| compound | case | method | remark | result |
|---|---|---|---|---|
| α-cristobalite SiO2(101) slab bearing 4.9 single silanols (≡Si-OH) per square nanometer of surface | band of the skeletal bend at CH bonded to two C and Ru (mixed with the antisymmetric Ru-C stretch of CH bonded to two C and Ru; the lower in wavenumber of 2 such; 2 modes per cell) at the reacting site after the step O-H* + RuCp2 → O-Ru(C5H5)* + CpH, 1.6 nm² surface cell | r2SCAN+rVV10 | not checked against measurements; the product may have lower forms | IR intensity per cell from the dynamic dipole normal to the surface 1.9 km/mol |
| otherwise H-saturated Si(111) surface | band of the rock of SiH3 bonded to Si (2 modes per cell) at the reacting site after the step SiH4(g) → SiH3* + H* (at two neighbouring top atoms (bare Si and bare Si)), 1.2 nm² surface cell | PBEsol | not checked against measurements; the product may have lower forms | IR intensity per cell from the dynamic dipole normal to the surface 0.0 km/mol |
| β-Si3N4(0001) with NH2 and NH coverages of 6.0 and 6.0 nm⁻² | band of the skeletal bend at N bonded to two C and Si (mixed with the skeletal bend at Si bonded to C and three N; one mode per cell) at the reacting site after the step N-H* + SiMe2(NMe2)2 → N-SiMe(NMe2)2* + CH4, 1.5 nm² surface cell | PBEsol | not checked against measurements; the product may have lower forms | IR intensity per cell from the dynamic dipole normal to the surface 2.5 km/mol |
| hydroxylated monoclinic HfO2(001), with 7.6 bridging OH per nm² | band of the antisymmetric Hf-O stretch of O bonded to three Hf (mixed with the skeletal bend at Hf bonded to seven O; the 3rd highest in wavenumber of 3 such; one mode per cell) at the reacting site after the step O-H* + HfCl4 → O-HfCl3* + HCl, 1.1 nm² cell | PBEsol | not checked against measurements; the product may have lower forms; less sure, as it couples to atoms that were held; rough, from few k-points | IR intensity per cell summed over both in-plane directions 9.2 km/mol |
| clean Ru(0001) | band of the O-C stretch of CH3 bonded to O (mixed with the skeletal bend at Ru bonded to O and 9 Ru; one mode per cell) at the reacting site before the step OMe* + H* → MeOH (earlier: MeOH dissociates at a bond to H), 1.0 nm² surface cell | r2SCAN+rVV10 | not checked against measurements | IR intensity per cell from the dynamic dipole normal to the surface 58 km/mol |
| hydroxylated (0001) surface of α-Al2O3 at a bridging OH coverage of 15.3 nm⁻² | band of the O-H stretch of OH bonded to two Al (the lower in wavenumber of 2 such; 7 modes per cell), 1.4 nm² surface cell | PBEsol | not checked against measurements; rough, from few k-points | IR intensity per cell summed over both in-plane directions 180 km/mol |
| Ge(100)-(2×1), with one H on each dimer atom | band of the C-H stretch of CH3 bonded to N (the lower in wavenumber of 2 such; 2 modes per cell) at the reacting site after the step Ge-H* + SiMe3(NMe2) → Ge-NMe2* + SiHMe3, 1.3 nm² cell | r2SCAN+rVV10 | not checked against measurements; this method's intensities are noisy on Si and Ge, and weak ones by twofold or more; the product may have lower forms | IR intensity per cell from the dynamic dipole normal to the surface 16 km/mol |
| GaN(0001) with 0.75 ML OH and 0.25 ML H2O on the top-layer Ga atoms | band of the wag of OH2 bonded to Ga (mixed with the bend of OH bonded to Ga; the lower in wavenumber of 2 such; one mode per cell), 1.0 nm² surface cell | PBEsol | not checked against measurements; the slab has an unscreened polarization field; rough, from few k-points | IR intensity per cell summed over both in-plane directions 160 km/mol |
| clean Si0.25Ge0.75(001)-2×1 | band of the bend of SiH bonded to two Cl and Si (the higher in wavenumber of 2 such; one mode per cell) at the reacting site after the step SiH2Cl2(g) → SiHCl2* + H* (at the two atoms of one dimer (bare Si and bare Si)), 2.5 nm² surface cell | PBEsol | not checked against measurements; the product may have lower forms | IR intensity per cell from the dynamic dipole normal to the surface 0.4 km/mol |
| AlN(0001) with 0.75 ML NH2 and 0.25 ML NH3 on the top-layer Al atoms | band of the symmetric N-H stretch of weakly hydrogen-bonded NH2 bonded to Al (6 modes per cell), 1.0 nm² surface cell | r2SCAN+rVV10 | not checked against measurements; the slab has an unscreened polarization field | IR intensity per cell from the dynamic dipole normal to the surface 0.1 km/mol |